First-principles data

barite-type barium selenate, (100)-oriented surface, 13.7 Å film; PBE; electron affinity: 2.20 eV
Ga2AlSb3 in C2221, (110) surface, 5.8 Å film; r2SCAN+D3(BJ)-ATM; electron affinity: 4.10 eV
GaAl2As3 in I-4m2, (100) surface, 6.0 Å film; PBE; electron affinity: 4.97 eV
zincblende mercury(II) telluride, (110)-oriented surface, 4.7 Å film; HSE06; electron affinity: 3.61 eV [lab value: HgTe (F-43m): electron affinity = 5.5 eV]
ordered Cd0.5Zn0.5S in P3m1, (11-20)-oriented surface, 5.9 Å film; PBE0@PBE; electron affinity: 3.13 eV
diamond cubic elemental silicon in Fd-3m, (111)-oriented surface, 6.3 Å film, hydrogen-capped; HSE06; electron affinity: 3.23 eV
alpha-tin(II) oxide in P4/nmm, nanosheet, 3 layers; PBE+D3(BJ); electron affinity: 3.83 eV [lab value: SnO (P4/nmm): electron affinity = 3.8 eV (printed film about 4 nm thick, UPS)]
HfSeS in P3m1, nanosheet, 3 layers; PBE (remark: doubtful); electron affinity: 4.98 eV
Te2Se in C2, (100)-oriented surface, 7.2 Å film; PBEsol; electron affinity: 4.06 eV
Hg2ZnSTe2 in Imm2, (010)-oriented surface, 8.8 Å film; HSE06; electron affinity: 4.01 eV
MnSb2F12, nanosheet; PBEsol; electron affinity: 6.17 eV
Ga2AlPAs2 in P3m1, (11-20)-oriented surface, 7.9 Å film; HSE06@PBE; electron affinity: 3.88 eV
ordered AlP0.5As0.5 in R3m, (11-20)-oriented surface, 17.7 Å film; LDA; electron affinity: 4.73 eV
GeSi5 in Imm2, (010)-oriented surface, 11.7 Å film, hydrogen-capped; PBE; electron affinity: 3.62 eV
SnGeSe2 in Pmc21, sheet, 3 layers; r2SCAN (remark: doubtful); electron affinity: 4.37 eV
ordered Cd0.8Zn0.2S0.6Se0.4 in Imm2, (100)-oriented surface, 4.1 Å film; r2SCAN; electron affinity: 3.59 eV
3C-carborundum, (110)-oriented surface, 13.9 Å film, hydrogen-capped; PBE; electron affinity: 3.39 eV
Ag2Na2OTe in Cmm2, (100)-oriented surface, 16.3 Å film; PBE+D3(BJ); electron affinity: 2.67 eV
B3AlN4 in P3m1, (11-20)-oriented surface, 5.4 Å film; LDA; electron affinity: 3.41 eV
Y2CH2 in P-3m1, (11-20)-oriented surface, 7.3 Å film; revPBE; electron affinity: 2.07 eV
wurtzite magnesium monoxide, (11-20)-oriented surface, 6.6 Å film; PBE; electron affinity: 2.61 eV [lab value: MgO (Fm-3m): electron affinity = 1.2 eV]
ordered Sn0.5Ge0.5S0.25Se0.75 in Pm, nanosheet, 1 layer; HSE06@PBE (remark: doubtful); electron affinity: 3.76 eV
copper silver sulfide (AgCuS) in Cmcm, (010)-oriented surface, 6.7 Å film; vdW-DF-cx; electron affinity: 4.46 eV
ordered Ga0.6Al0.4P0.6As0.4 in R3m, (11-20)-oriented surface, 3.9 Å film; LDA; electron affinity: 4.01 eV